Calculated properties

Q: What does DFT-HSE06 give for ordered Sc2Te1.5Se1.5 (C2)?
A: The ΔE_mix vs. R-3c Sc2Te3 and R-3c Sc2Se3 is 36.80 meV atom⁻¹.

Q: What does SCAN give for Sc4Te5Se (C2) (remark: doubtful: it includes the strain energy of another functional's geometry)?
A: The ΔE_mix vs. R-3c Sc2Te3 and R-3c Sc2Se3 is 13.65 meV atom⁻¹.